Computed values

With r2SCAN meta-GGA, we obtain for the Nb(Re) defect (site 1 of 2) in orthorhombic MoRe3O12 (Pmmm, no. 47) (1 in 6) a DOS within ~0.4 eV of EF of 0.166 states/eV per atom. Calculations on the (100) surface of SrAuCuGe2 (I-4m2) (8.7 Å film) with r2SCAN meta-GGA yield a ⟨dNN⟩ of 2.648 angstrom, a film thickness (nucleus to nucleus) of 7.306 angstrom and a smallest interatomic separation of 2.479 angstrom. With r2SCAN meta-GGA, we obtain for the (100) facet of tetragonal AgSO4 (I-4, no. 82) (11.7 Å film) a ⟨dNN⟩ of 1.596 angstrom, a film thickness (nucleus to nucleus) of 10.56 angstrom and a smallest interatomic separation of 1.477 angstrom. Calculations on a (110) film of RuPtP (about 8 Å thick, with Ir for the outermost Pt) with HISS+SOC yield a DOS within ~0.2 eV of EF of 0.367 states/eV per atom. Calculations on a sheet of TiSTe (P2/m) (1 layer) with DFT-LDA yield a cleavage energy of 0.31 J/m2. Calculations on a neutral O interstitial in Mg2WRh3 (P4/mmm) (24-atom cell, from the pure elements) with optPBE-vdW (remark: doubtful: it includes the strain energy of another functional's geometry) yield an E_f of -1.97 eV. Calculations on the Vac(Ti)^{×} defect in trigonal Nb2TiZrN4 (P3m1, no. 156) (32-atom cell, from the pure elements) with HSE06 hybrid DFT (remark: doubtful: it includes the strain energy of another functional's geometry) yield an E_f of 4.16 eV. With vdW-DF2, we obtain for P substituting for S (3-fold site) in CoS2Cl2 (C2/m) (1 in 12) a calculated HOMO-LUMO energy gap ΔEHL of 0.149 eV.